Calculated properties

atomic oxygen adsorbed on the clean (111) facet of Pd, surface coverage 0.95 /nm² | r2SCAN+rVV10 (remark: this method missed its lab check) | adsorption energy (negative if bound): -4.38 eV | adsorption energy (against half a free O2 molecule): -1.55 eV
Sn(iPr)(NMe2)3 adsorbed on hydroxylated α-Al2O3(0001), with 15.3 bridging OH per nm², coverage 0.73 per nm², intact | HSE06-D3//r2SCAN+rVV10 (remark: not checked against measurements) | adsorption energy (negative if bound): -1.24 eV
N(CH₃)₃/Pt(111) adsorption system | rev-vdW-DF2 (remark: this method missed its lab check) | adsorption energy (negative if bound): -1.42 eV | formation energy (against CH4(g), NH3(g) and H2(g)): 1.21 eV
WF6 adsorbed on bare RuAl(110), coverage 1.00 per nm², intact | r2SCAN+rVV10 (remark: this method missed its lab check; partly dissociated, with a bond stretched by over 18%; at best metastable, as a reacted form is lower in r2SCAN+rVV10) | adsorption energy (negative if bound): -1.91 eV
CF₂ adsorbed on F-terminated Si(100)-(2×1) with one F per dimer atom, coverage 0.85 × 10¹⁴ cm⁻², molecular state | RPBE-D3//r2SCAN+rVV10 (remark: not checked against measurements; at best metastable, as a reacted form is lower in r2SCAN+rVV10) | adsorption energy (negative if bound): -0.15 eV
NH3 adsorbed on β-Si3N4(10-10) with 4.5 NH2 and 4.5 NH per nm², coverage 0.76 per nm², intact | HSE06-D3//r2SCAN+rVV10 (remark: not checked against measurements) | adsorption energy (negative if bound): -0.43 eV
AlF₂I on Al/Co-terminated CoAl(110) | rev-vdW-DF2 (remark: this method missed its lab check; a pose with a barely broken bond is lower; some starts fell apart, so it may be short-lived) | adsorption energy (negative if bound): -1.91 eV | formation energy (against Al(s), HF(g), HI(g) and H2(g)): -5.29 eV
SiPh(OMe)3 adsorbed on hydroxylated monoclinic HfO2(-111), with 2.3 terminal OH and 2.3 bridging OH per nm², coverage 0.76 × 10¹⁴ cm⁻², molecular state | ωB97M-V//r2SCAN+rVV10 (remark: not checked against measurements) | adsorption energy (negative if bound): -2.49 eV
TiCl4 adsorbed on bare wurtzite ZnO(10-10), coverage 0.75 per nm², intact | HSE06-D3//r2SCAN+rVV10 (remark: not checked against measurements; at best metastable, as a reacted form is lower in r2SCAN+rVV10) | adsorption energy (negative if bound): -3.50 eV
SnEt4 adsorbed on bare Cu(111), coverage 0.67 per nm², intact | vdW-DF2 (remark: the same calculation in r2SCAN+rVV10 missed its lab check) | adsorption energy (negative if bound): -0.65 eV
NMe3 adsorbed on TiN(111), with a full layer of O in the places of the next N, and H on one O in three, coverage 1.08 × 10¹⁴ cm⁻², molecular state | rev-vdW-DF2 (remark: not checked against measurements; an idealized termination) | adsorption energy (negative if bound): -1.10 eV
CH₄ + bare siloxane-terminated α-quartz SiO₂(0001) system, coverage 0.70 × 10¹⁴ cm⁻², molecular state | r2SCAN+rVV10 (remark: not checked against measurements) | adsorption energy (negative if bound): -0.12 eV
HCOOH adsorbed on Si0.5Ge0.5(100)-(2×1), with one Cl on each dimer atom, coverage 0.82 per nm², intact | rev-vdW-DF2//r2SCAN+rVV10 (remark: not checked against measurements; one random arrangement of the alloy) | adsorption energy (negative if bound): -0.39 eV
N₂ on clean AlN(101̄0), coverage 1.08 × 10¹⁴ cm⁻², molecular state | HSE06-D3//r2SCAN+rVV10 (remark: not checked against measurements) | adsorption energy (negative if bound): -0.46 eV
CH4 adsorbed on Si-terminated tetragonal MoSi2(112) | rev-vdW-DF2 (remark: this method missed its lab check) | adsorption energy (negative if bound): -0.14 eV
H2S adsorbed on Ge(100)-(2×1), with one Cl on each dimer atom, coverage 0.78 per nm², intact | HSE06-D3//r2SCAN+rVV10 (remark: not checked against measurements) | adsorption energy (negative if bound): -0.19 eV
N₂ on hydroxylated monoclinic ZrO₂(1̄11) with 4.5 bridging OH per nm², coverage 0.75 × 10¹⁴ cm⁻², molecular state | ωB97M-V//r2SCAN+rVV10 (remark: not checked against measurements) | adsorption energy (negative if bound): -0.33 eV
SiH2(NHtBu)2 adsorbed on a free monolayer of MoS2, coverage 0.72 × 10¹⁴ cm⁻², molecular state | RPBE-D3//r2SCAN+rVV10 (remark: not checked against measurements) | adsorption energy (negative if bound): -0.73 eV
cyclo[C(CHCH3)CHCHCHCH] adsorbed on Si-terminated IrSi(011) (axes b < a < c) | r2SCAN+rVV10//rev-vdW-DF2 (remark: the same calculation in rev-vdW-DF2 missed its lab check) | adsorption energy (negative if bound): -2.66 eV | formation energy (against CH4(g) and H2(g)): 6.68 eV
SiBr2Cl2 adsorbed on Si-terminated Mo5Si3(110) | RPBE//rev-vdW-DF2 (remark: the same calculation in rev-vdW-DF2 missed its lab check) | adsorption energy (negative if bound): 0.26 eV | formation energy (against HCl(g), SiH4(g), HBr(g) and H2(g)): -2.42 eV
C₂H₆ on Si-terminated MnP-type RhSi(011), axes b < a < c | optB88-vdW//rev-vdW-DF2 (remark: the same calculation in rev-vdW-DF2 missed its lab check) | adsorption energy (negative if bound): -0.32 eV | formation energy (against CH4(g) and H2(g)): 0.39 eV
NH₂ adsorbed at the hydroxylated (001) surface of anatase TiO₂, with a terminal OH density of 4.7 nm⁻², coverage 0.78 × 10¹⁴ cm⁻², molecular state | rev-vdW-DF2//r2SCAN+rVV10 (remark: not checked against measurements; the real surface's reconstruction is left out) | adsorption energy (negative if bound): -0.62 eV
AlCl₃ adsorbed on diamond(100)-(2×1) with one H on each dimer atom, coverage 0.99 × 10¹⁴ cm⁻², molecular state | RPBE-D3//r2SCAN+rVV10 (remark: not checked against measurements; counts from the monomer, though the vapour can be largely dimers) | adsorption energy (negative if bound): -0.43 eV
TiCl4 adsorbed on bare MgO(100), coverage 0.71 per nm², intact | RPBE-D3//r2SCAN+rVV10 (remark: not checked against measurements; a bond of the surface opens) | adsorption energy (negative if bound): -2.06 eV
EtOH adsorbed on fluorinated β-Ga2O3(010), with 2.9 terminal F and 8.7 bridging F per nm², coverage 0.73 × 10¹⁴ cm⁻², molecular state | ωB97M-V//r2SCAN+rVV10 (remark: not checked against measurements; the surface is metastable, as it has a lower form) | adsorption energy (negative if bound): -1.88 eV
(CH3)2NNH2 adsorbed on Rh(111) precovered with 6.0 N per nm², 1.01 nm² cell | RPBE//rev-vdW-DF2 (remark: the same calculation in rev-vdW-DF2 missed its lab check on clean surfaces; the layer has a lower arrangement that the search missed) | adsorption energy (negative if bound): -0.38 eV | change in adsorption energy from the clean surface (positive if weaker): -0.02 eV
CH₃I/W(110) adsorption system | optB88-vdW//rev-vdW-DF2 (remark: the same calculation in rev-vdW-DF2 missed its lab check) | adsorption energy (negative if bound): -1.20 eV | formation energy (against CH4(g), HI(g) and H2(g)): -0.56 eV
N₂H₄ adsorbed on ethylbenzene-precovered Ru(0001) (1.3 PhEt/nm²), 1.59 nm² cell, PhEt: ethylbenzene | optB88-vdW//rev-vdW-DF2 (remark: the same calculation in rev-vdW-DF2 missed its lab check on clean surfaces) | adsorption energy (negative if bound): -1.29 eV
SiCl2 adsorbed on Ni/Si-terminated NiSi(111) precovered with 3.5 Cl per nm², 1.16 nm² cell | optB88-vdW//rev-vdW-DF2 (remark: the same calculation in rev-vdW-DF2 missed its lab check on clean surfaces) | adsorption energy (negative if bound): -1.78 eV | change in adsorption energy from the clean surface (positive if weaker): 0.62 eV
CH3CCC(CH3)O adsorbed on Ru/Si-terminated CsCl-type RuSi(110) | rev-vdW-DF2 (remark: this method missed its lab check) | adsorption energy (negative if bound): -2.59 eV | formation energy (against CH4(g), H2O(g) and H2(g)): 4.87 eV
EtSH/Ni(111) (clean surface), coverage 1.20 × 10¹⁴ cm⁻², molecular state | r2SCAN+rVV10 (remark: this method missed its lab check; at best metastable, as a reacted form is lower in r2SCAN+rVV10) | adsorption energy (negative if bound): -1.43 eV
HfCp(NMe2)3 adsorbed on bare cubic TaN(100), distorted, coverage 0.65 × 10¹⁴ cm⁻², molecular state | r2SCAN+rVV10 (remark: this method missed its lab check; the thin slab distorts; the surface is metastable, as it has a lower form; a bond of the surface opens) | adsorption energy (negative if bound): -3.74 eV